DFT results

crystal & space group & case & theory & remark & result \\
\hline
amorphous Ga-Zn oxide (Ga:Zn = 1:1) & - & O atom (neighbours Ga at 1.83 Å (which has 4 O), Zn at 1.91 Å (4 O), Zn at 1.94 Å (3 O); 3.03 Å from the defect) at an O vacancy (charge 0; the missing O was bonded to 1 Ga and 2 Zn; nearest metals Ga at 1.5 Å, Zn at 1.6 Å, Zn at 1.8 Å, Zn at 2.9 Å and Zn at 3.8 Å), 1 eV broadening, energy scale calibrated to ZnO's measured peak & r2SCAN with a full core hole & not checked against measurements; a learned potential made the glass & σ_abs at the only O K-edge peak 0.97 Mb \\
reaction AlH(CH3)2* → Al(CH3)2* + H* on Al-terminated γ-TiAl(110) precovered with 8.8 Cl per nm² & - & 1.37 nm² cell & optB88-vdW//rev-vdW-DF2 & the same calculation in rev-vdW-DF2 missed its lab check on clean surfaces' barriers; the layer has a lower arrangement that the search missed; the surface itself rearranges; counts from the reactant's rearranged layer; the top may be too high, as its layer is in a higher form than the reactant's; the search may have missed a lower arrangement of the layer; may include a further rebuilding of the surface; the layer is metastable; it binds differently on the clean surface & ΔΔE_TS (covered − clean, each vs. gas phase) 0.50 eV \\
a-Al₂O₃/a-InGaZn₄O₇ stack & - & O atom (bonded to 2 Ga at 1.89 to 1.99 Å, 1 Al at 1.93 Å and 1 Zn at 2.16 Å; 3.0 Å from the defect's centre; 0.9 Å into the amorphous InGaZn4O7 from the interface) at an O vacancy with added F (charge +1; 0.3 Å into the amorphous Al2O3 from the interface) in a stack & PBEsol ΔSCF on HSE06 geometries & atoms' shifts narrowly missed their lab check; one small model of the interface & oxygen 1s binding energy minus its average over the interior of the amorphous InGaZn₄O₇ lacking the defect 1.78 eV; initial-state component of the O 1s binding-energy shift, referenced to the average peak position inside the pristine a-InGaZn₄O₇ 1.32 eV; core-hole relaxation contribution to the O 1s chemical shift vs. the defect-free a-InGaZn₄O₇ interior average 0.46 eV \\
monoclinic ZrO₂ & - & interstitial carbon (Cᵢ), net spin 0 μB at charge +4 and 1 μB at charge +3, in a metastable form at charge +3 & DD-r2SCAN & one charge is never the lowest (negative U) & charge-state transition level (3+/4+) referenced to the VBM 3.43 eV; charge-state transition level (3+/4+) under the CBM 2.58 eV \\
Te-doped Si₃Ge (P-4m2, 0.694% of Si sites substituted, 2.5×10²⁰ cm⁻³) & - & ordered alloy, periodic array of neutral dopants, site beside 2 Si and 2 Ge, at the undoped r2SCAN lattice, site symmetry mm2 & r²SCAN & not checked against measurements; another form is close in energy, and other methods may prefer it & average bond length around Te 2.685 Å; min. NN distance of Te 2.648 Å; d_max(Te–NN) 2.722 Å; displacement of the Te atom from its ideal lattice site 0.00 Å; average bond length of the replaced host atom before doping 2.379 Å; mean linear eigenstrain of the cell 0.095 % \\
ordered Hf₀.₅Zr₀.₅O₂ & Pc, No. 7 & interstitial nitrogen (Nᵢ), net spin 0 μB at charge +1 and 1 μB at charge 0 & DD-r2SCAN & a lower electronic state was found; one vibration describes it poorly; from an extrapolated curve; such values missed their lab check & Huang–Rhys factor S for relaxation in charge state 0 from the geometry of charge state +1 120 \\
Ti(0001)/w-Al₀.₈₆B₀.₁₄N(0001)/Ti(0001) junction in short circuit & - & 8 cation planes thick, ordered alloy with zigzag chains of the rarer cation, hcp Ti strained to fit the film, single domain & HSE06 band edges on the r2SCAN+rVV10 line-up & this method missed its lab check; an electrode reconstructed; an interface reacted & Φ_n (P pointing away from the interface) 1.72 eV; Φ_n (P pointing toward the interface) 1.72 eV; hole barrier Φ_h at the interface with negative bound polarization charge 3.78 eV; hole barrier Φ_h at the interface with positive bound polarization charge 3.78 eV \\
decomposition of adsorbed CHC(O)O to adsorbed CO₂ and adsorbed CH on the Pt(111) surface & - & - & harmonic transition-state theory on optB88-vdW//rev-vdW-DF2 & the same calculation in rev-vdW-DF2 missed its lab check on barriers & log10 of the forward rate constant in s⁻¹ at 200 °C 6.5; log10 of the forward rate constant in s⁻¹ at 300 °C 7.8; log10 of the forward rate constant in s⁻¹ at 400 °C 8.7; common logarithm of the rate constant of the back reaction in s⁻¹ per site, at 300 °C and unit coverages -4.6 \\